HSE06 on r2SCAN+rVV10 geometries run on charge-compensated Al/Sc co-doped polar orthorhombic HfO2 (Pca2_1) with Al on 6.25% and Sc on 6.25% of cation sites and vacancies on 3.12% of O sites, stress-free cell, one SQS of composition Hf28Al2Sc2O62, uniform +P to -P reversal, polar ↔ spacer layers finished: theoretical energy gap (at the transition state) = 5.70 eV
HSE06 on r2SCAN+rVV10 geometries run on (Ta, N) co-doped rutile TiO2 with 1 Ta replacing Ti and 1 N replacing O in 8 formula units, most stable of the configurations tested, unstressed, monoclinic Cm (remark: not checked against measurements) finished: theoretical energy gap = 3.19 eV
HSE06 run on HfO2 in the polar orthorhombic Pca2_1 structure with Ce replacing 6.25% of the cations, the dopants filling adjacent (001) cation planes of the polar phase in turn, fully relaxed Hf30Ce2O64 supercell (remark: not checked against measurements) finished: theoretical energy gap (counting any defect levels) = 4.13 eV
LDA run on rock-salt AlN co-doped with 12.5 at.% Zn and 4.17 at.% Mo (cation basis), fully relaxed, single Al40Zn6Mo2N48 SQS (remark: the same calculation in HSE06 missed its lab check) finished: theoretical energy gap (counting any defect levels) = 0.52 eV
r2SCAN+rVV10 run on nonpolar orthorhombic Pbcn polymorph of HfO2, polar-phase (001) in-plane lattice, ε∥ = +2%, this phase in its lowest-energy epitaxial orientation (remark: not checked against measurements) finished: theoretical energy gap = 4.95 eV
HSE06 on r2SCAN+rVV10 geometries run on Ca-substituted m-phase HfO2 (P21/c) with a Ca cation fraction of 3.12% and a compensating O-vacancy fraction of 1.56%, +1% biaxial strain relative to the polar phase's (111) plane, lowest-energy orientation for this phase, one Hf31CaO63 SQS cell (remark: not checked against measurements) finished: theoretical energy gap (counting any defect levels) = 5.24 eV
HSE06 run on tetragonal (P42/nmc) HfO2 with Sb on 18.8% of the cation sites and compensating vacancies on 4.69% of the O sites, stress-free, one quasi-random Hf26Sb6O61 cell (remark: not checked against measurements; the tetragonal cell is distorted, and is tetragonal only on average) finished: theoretical energy gap (counting any defect levels) = 4.37 eV
r2SCAN+rVV10 run on (La, Nb) co-doped monoclinic HfO2 (P21/c) with 6.25% La and 6.25% Nb on the cation sites, +2% biaxial strain relative to the polar phase's (001) plane, lowest-energy orientation for this phase, one Hf28La2Nb2O64 SQS cell (remark: not checked against measurements) finished: theoretical energy gap (counting any defect levels) = 3.41 eV
HSE06 run on t-phase Hf0.5Zr0.5O2 (P42/nmc) with 6.25% Gd (cation-site basis) and 1.56% compensating O vacancies (O-site basis), fully relaxed, single Hf15Zr15Gd2O63 SQS (remark: not checked against measurements; the tetragonal cell is distorted, and is tetragonal only on average; 4f levels left out) finished: theoretical energy gap (counting any defect levels) = 5.70 eV
HSE06 run on wurtzite Al0.67Sc0.33N co-doped with Ca (4.17% of cation sites) and Ti (4.17% of cation sites), fully relaxed, single Al28Sc16Ti2Ca2N48 SQS (remark: this method missed its lab check) finished: theoretical energy gap (counting any defect levels) = 3.77 eV
r2SCAN run on polar orthorhombic (Pca21) ZrO2 with Ce on 6.25% of the cation sites, with the dopants filling adjacent cation planes in turn, normal to the polar phase's b axis, stress-free, Zr30Ce2O64 cell (remark: not checked against measurements) finished: theoretical energy gap (counting any defect levels) = 2.36 eV
r2SCAN+rVV10 run on Y,Nb co-doped antipolar orthorhombic Pbca ZrO2 with 6.25% Y and 6.25% Nb on the cation sites, -2% biaxial strain relative to the polar phase's (001) plane, lowest-energy orientation for this phase, one Zr28Y2Nb2O64 SQS cell (remark: not checked against measurements) finished: theoretical energy gap (counting any defect levels) = 3.59 eV
HSE06 on r2SCAN+rVV10 geometries run on monoclinic (P21/c) ZrO2 with Al on 6.25% of the cation sites and compensating vacancies on 1.56% of the O sites, clamped to the polar phase's (001) plane at -3% biaxial strain, in its own lowest orientation, one quasi-random Zr30Al2O63 cell (remark: not checked against measurements) finished: theoretical energy gap (counting any defect levels) = 5.12 eV
HSE06 on r2SCAN+rVV10 geometries run on antipolar o-phase of Hf0.5Zr0.5O2 with space group P 2_1/b 2_1/c 2_1/a (Pbca), +1% biaxial strain relative to the polar phase's (001) plane, lowest-energy orientation for this phase, one Hf16Zr16O64 SQS cell (remark: not checked against measurements) finished: theoretical energy gap = 5.63 eV
HSE06 run on polar orthorhombic (Pca21) Hf0.5Zr0.5O2 with Ca on 6.25% of the cation sites and Nb on 12.5% of the cation sites, stress-free, one quasi-random Hf13Zr13Nb4Ca2O64 cell (remark: not checked against measurements) finished: theoretical energy gap (counting any defect levels) = 4.59 eV
HSE06 on r2SCAN+rVV10 geometries run on antiparallel bilayer of GaSe in AbbA BaaB stacking, stacking sequence read from the bottom up, capital letters denote anions (remark: not checked against measurements) finished: theoretical energy gap = 2.48 eV
HSE06 on r2SCAN+rVV10 geometries run on polar orthorhombic Hf0.5Zr0.5O2 (space group 29) with a cation-site Ce fraction of 6.25%, (001) film, biaxial strain ε = 0%, one quasi-random cation arrangement in a Hf15Zr15Ce2O64 cell (remark: not checked against measurements) finished: theoretical energy gap (counting any defect levels) = 3.99 eV
LDA run on polar orthorhombic (Pca21) Hf0.5Zr0.5O2 with Ba on 6.25% of the cation sites and compensating vacancies on 3.12% of the O sites, fully relaxed, single Hf15Zr15Ba2O62 SQS (remark: not checked against measurements) finished: theoretical energy gap (counting any defect levels) = 3.71 eV
LDA run on polar orthorhombic (Pca21) Hf0.5Zr0.5O2 with Ca on 3.12% of the cation sites and compensating vacancies on 1.56% of the O sites, (001) film, biaxial strain ε = 0%, one quasi-random cation arrangement in a Zr16Hf15CaO63 cell (remark: not checked against measurements) finished: theoretical energy gap (counting any defect levels) = 3.53 eV
PBEsol run on wurtzite GaN co-doped with Li (8.33% of cation sites) and Ta (8.33% of cation sites), fully relaxed, single Ga40Li4Ta4N48 SQS (remark: the same calculation in HSE06 missed its lab check) finished: theoretical energy gap (counting any defect levels) = 1.11 eV
LDA run on polar orthorhombic ZrO2 (space group 29) with a cation-site Ge fraction of 6.25%, -2% biaxial strain relative to the polar phase's (111) plane, lowest-energy orientation for this phase, one Zr30Ge2O64 SQS cell (remark: not checked against measurements) finished: theoretical energy gap (counting any defect levels) = 3.67 eV
HSE06 on r2SCAN+rVV10 geometries run on rutile TiO2 supercell (8 formula units) with 2 Sc and 1 W substituting for Ti atoms, stress-free Imm2 phase, lowest-energy configuration sampled (remark: not checked against measurements) finished: theoretical energy gap = 3.38 eV
PBEsol run on polar orthorhombic (Pca21) Hf0.5Zr0.5O2 with Ga on 18.8% of the cation sites and compensating vacancies on 4.69% of the O sites, stress-free, one quasi-random Hf13Zr13Ga6O61 cell (remark: not checked against measurements) finished: theoretical energy gap (counting any defect levels) = 3.65 eV
HSE06 on r2SCAN+rVV10 geometries run on monoclinic ZrO2 (space group P21/c) with cerium at a cation fraction of 12.5% filling one adjacent cation plane after another, the planes being normal to the polar phase's a axis, fully relaxed Zr28Ce4O64 supercell (remark: not checked against measurements) finished: theoretical energy gap (counting any defect levels) = 3.91 eV